Simulation summary

According to HSE12, In6GaSbAs6 (R3m, rhombohedral) has a calculated minimum direct band gap of 0.478 eV. According to r²SCAN, TaAu6Al (P4/mmm) (on the lattice of TaPt6Al) has a min. optical phonon freq. at Γ (imag. as negative) of 67.19 cm^-1. According to SevenNet-l3i5 (machine-learned potential), LiRhF6 (R-3) has a min. optical phonon freq. at Γ (imag. as negative) of 74.48 cm^-1. At the r²SCAN level, Zn5S3SeTe (Imm2, orthorhombic) shows a conduction-band effective mass of 0.17 m₀. At the HSE06 level, CaHfO3 (calcium hafnate) (R-3, rhombohedral) shows a calculated band gap of 6.67 eV. According to HSE06, 3R-copper indium oxide (shear strain of +3.6% between the [0001] and [1-100] directions) has a mean nearest-neighbor separation of 1.924 Å, a shortest Cu–X distance (X in the first shell) of 1.839 Å and a largest Cu–ligand distance in the first coordination shell of 1.839 Å. At the r²SCAN+rVV10 level, the strontium lead copper oxide SrPbCu4O4 (I-4m2, tetragonal) shows an atomic volume of 14.5 Å³ per atom. At the HSE06 level, the indium gold antimonide InAu2Sb (R-3m, rhombohedral) (+1.6% [1-100] uniaxial strain) shows a min. optical phonon freq. at Γ (imag. as negative) of 76.73 cm^-1. According to HSE06, Sr3GeO (Imma) has a min. optical phonon freq. at Γ (imag. as negative) of 10.34 cm^-1. At the PET-OMat-S (machine-learned potential) level, intermetallic NbVFe (Imma, orthorhombic) ((010) plane strained biaxially by +1.2%) shows an atomic volume of 14.3 Å³ per atom. According to PBEsol, Cs4Ag2PAs (Amm2, orthorhombic) has an atomic volume of 34.1 Å³ per atom. At the r²SCAN level, intermetallic Y3CuZn2Al3 (P-62m, hexagonal) shows a heat of formation of -0.54 eV/atom. At the SCAN+rVV10 level, the magnesium nickel oxide Mg3NiO4 (Pm-3m, cubic) (+1.5% [110] uniaxial strain) shows a net magnetization of 0.00 μ_B/atom. According to HSE06, the magnesium scandium copper phosphide MgScCuP2 (P3m1, trigonal) (remark: doubtful) has a calculated band gap of 0.24 eV. At the PBEsol level, intermetallic MgMoAu2 (P4/mmm, tetragonal) (in the MgMoIr2 lattice) (remark: doubtful) shows a c-axis unscreened plasma energy of 3.626 eV. At the optPBE-vdW level, TiIrGeSi (Cmmm, orthorhombic) shows an atomic volume of 15.0 Å³ per atom.